{"compound": "La2PbCl2", "space_group": "P-3m1, no. 164", "system": "neutral Vac_Cl, 30-atom cell", "method": "HSE06+D3(BJ)", "remark": "doubtful: the moment doesn't fit the electron count, so bands are partly filled on this k-mesh", "calculated widest gap in the density of states around E_F [eV]": 0.432, "calculated E_LUMO − E_HOMO [eV]": 0.000, "cell spin magnetic moment [μB]": 0.500, "maximum local spin moment [μB]": 0.029}